First-principles data

Na₃ScIn₂S₆ (C2/m) / revTPSS (remark: doubtful: it includes the strain energy of another functional's geometry) / formation energy -1.22 eV per atom
CaAl₂Ge₂ (P-3m1) / r²SCAN / formation energy -0.48 eV per atom